First-principles data

We ran PBEsol ΔSCF on r2SCAN+rVV10 geometries on an N atom (in C9H17N2Zr; bonded to 2 C and Zr; accepting an H bond from O; one of 2 alike) of the adsorbed product of the step O-H* + ZrCp(NMe2)3 → O-Zr(C5H5)(NMe2)2* + HNMe2 on (101) face of alpha-cristobalite SiO2 carrying 4.9 hydroxyls per square nanometre as single silanols (coverage 0.61 per nm²) (remark: not checked against measurements; the product may have lower forms) and found that its N 1s core-level shift relative to N bonded to 2 C and Zr in gas-phase ZrCp(NMe2)3 is 0.52 eV. When an N atom (in Cl3H2NTa; bonded to 2 H and Ta) of the adsorbed product of the step N-TaCl4* + NH3 → N-TaCl3(NH2)* + HCl (earlier: TaCl5 binds at N-H and loses Cl as HCl) on β-Si3N4(0001) surface with 6.0 NH2 and 6.0 NH groups per nm² (coverage 0.67 per nm²) is calculated with PBEsol ΔSCF on r2SCAN+rVV10 geometries (remark: not checked against measurements; the product may have lower forms), the N 1s XPS peak shift in binding energy, referenced to N with 3 bonded H neighbours in NH3 vapour is -3.95 eV. We ran HSE06 ΔSCF on r2SCAN geometries on the complex formed by an oxygen antisite on the nitrogen site and a silicon-site vacancy in sinoite (disilicon dinitride oxide) (charge -1, atom: N with 1 N at 1.57 Å and 2 Si at 1.74 to 1.80 Å, 1.2 Å from the defect) (remark: such values missed their lab check) and found that its ΔEB(N 1s) relative to the perfect crystal is 0.08 eV.